crystal & case & method & remark & result \\
\hline
P6_3/mmc Zr(0001) grown on P6_3mc CdSe(0001)A & - & r2SCAN+rVV10 & this method failed a lab check: work of separation & work of separation (WoS) 2.57 J/m² \\
Pnma Cr3C2(001) on F-43m InSb(110) & - & r2SCAN+rVV10 & this method failed a lab check: work of separation & work of separation (WoS) 1.97 J/m² \\
Na_i at the GaAs/Ge(110) heterointerface & 1.46·10¹⁴ at./cm² & r²SCAN & - & segregation energy relative to bulk germanium -0.14 eV; energy of segregation to the interface from within GaAs -0.13 eV; partition energy ΔE_part (GaAs − Ge) 0.00 eV \\
Pd(111) on MoO2(−101) (tugarinovite structure) & - & r2SCAN+rVV10 & - & interfacial cleavage energy 1.35 J/m²; min(W_sep, 2γ_metal) 1.35 J/m²; Young–Dupré contact angle 107 deg; interfacial separation 1.78 Å \\